First-principles data

Mn2Fe3Co3 (space group #166) | PBEsol (remark: doubtful) | net magnetic moment μ 0.5 Bohr magnetons per atom
Rh2Cd3 (space group #164) | r2SCAN | volumetric mass density 9.530 g/cm³ | average nearest-neighbor distance 2.706 Å | length of lattice vector a 4.480 Å | c-axis lattice parameter 5.444 Å | average first-shell bond length around the Cd site 2.916 Å
Cu2HfSe3 (space group #12) | SOGGA (remark: doubtful: it includes the strain energy of another functional's geometry) | enthalpy of formation -0.7 eV/atom
TaW2Ga (space group #40) | SevenNet-0 (machine-learned potential) | G_VRH 88.13 GPa | isotropic Young's modulus in the Voigt–Reuss–Hill (VRH) scheme 238.8 GPa | Poisson's ratio (Voigt–Reuss–Hill average) 0.355 | v_L (polycrystal) 4.951 km s⁻¹ | aggregate shear-wave velocity V_S 2.348 km s⁻¹ | θ_D from the mean sound velocity 311.7 K
Sr5Bi2OTe (space group #123) | HSE06 | enthalpy of formation -1.7 eV/atom
LaScAl2O6 (space group P-3m1), +0.5% uniaxial strain along [11-20] | LAK | calculated energy band gap 4.2 eV
SrCa2N2 (space group #164) | PBEsol (remark: without LO-TO splitting) | maximum zone-center phonon frequency (no LO-TO splitting) 395 cm⁻¹
GeS2 (space group #14), on the lattice of SiS2 | rev-vdW-DF2 | direction-averaged hole mass m_h (harmonic mean) 0.657 m0
D019 Fe3Ga (space group P63/mmc), +3% biaxial strain in the (0001) plane | r2SCAN | net magnetic moment μ 1.8 Bohr magnetons per atom
Pt3Ge (space group #140), at 3 GPa | LDA | calculated energy band gap 0.0 eV
TaRh2 (space group #63) | PET-OMat-S (machine-learned potential) | energy difference ΔE with respect to the Pnma phase 39.37 meV per atom
Ca2Pt2Pd2P3 (space group #119) | PBEsol | enthalpy of formation -1.0 eV/atom
ZrTiZnGa (space group #119), -1.2% biaxial strain in the (001) plane | PET-OMat-S (machine-learned potential) | strain energy E_s 1.828 meV per atom | mean in-plane stress σ_∥ (positive = tensile) -1.353 GPa
MgScPt2Ga2 (space group P-3m1) | r2SCAN | DOS near E_F (about ±0.2 eV) 0.405 states/eV per atom
AgCu5 (space group #164) | PBEsol | volume 12 Å^3/atom
Fe2LaO (space group #74) | PBEsol+DMFT | calculated energy band gap 0.0 eV
B19 TiPt, -2% biaxial strain in the (100) plane | MEAM (force field) | strain energy E_s 14.99 meV per atom | mean in-plane stress σ_∥ (positive = tensile) -7.956 GPa
C16H11ClO (space group #1), +1.5% uniaxial strain along [010] | rVV10 (remark: doubtful) | effective mass of electrons 6.61 m0
Sc3CoAg2 (space group P4/mmm), on the lattice of Sc3CoCu2 | PBEsol | average nearest-neighbor distance 2.718 Å | avg. NN distance at the Ag site (8 neighbors) 2.805 Å
ordered ZrRhSb0.25As0.75 (space group #215), -0.75% uniaxial strain along [001] | OFR2 | direction-averaged hole mass m_h (harmonic mean) 0.386 m0
TiRuAl2 (space group #216) | GLLB-SC | direction-averaged hole mass m_h (harmonic mean) 0.605 m0
In2GeF4 (space group #139) | evGW0@r²SCAN | calculated energy band gap 1.9 eV
gahnite (ZnAl2O4), +4.5% shear strain between [001] and [110] | PBEsol | effective mass of electrons 0.34 m0
Tl2SnBr6 (space group #225) | SevenNet-l3i5 (machine-learned potential) | enthalpy of formation -0.9 eV/atom
WMn4Al (space group #216) | PBEsol+SOC (remark: doubtful) | maximum site-projected spin moment 0.337 μ_B
Ru3Ge (space group #225), on the lattice of Co3Ge | HSE06 (remark: doubtful) | calculated energy band gap 0.4 eV
Ti3Pd4Si4 (space group Immm) | PBEsol | G_VRH 79.02 GPa | isotropic Young's modulus in the Voigt–Reuss–Hill (VRH) scheme 206.7 GPa | Poisson's ratio (Voigt–Reuss–Hill average) 0.308 | v_L (polycrystal) 6.388 km s⁻¹ | aggregate shear-wave velocity V_S 3.365 km s⁻¹ | θ_D from the mean sound velocity 456.8 K
AuSnBi (space group P3m1) | WC | DOS near E_F (about ±0.2 eV) 0.460 states/eV per atom | Fermi-surface average of v_F 10.96 10⁵ m/s
ZrS2O8 (space group #12) | r²SCAN+rVV10 | effective mass of electrons 2.10 m0
SrAl2S4 (space group #97) | vdW-DF2 | incompressibility 36 GPa
Cu2SrGeS4 (space group #121) | r2SCAN | enthalpy of formation -0.9 eV/atom
HfZr2Pd4As4 (space group #6) | BLYP (remark: doubtful: the average over energy may be far from the value at the Fermi level itself, and can even change the other way) | DOS near E_F (about ±0.4 eV) 0.239 states/eV per atom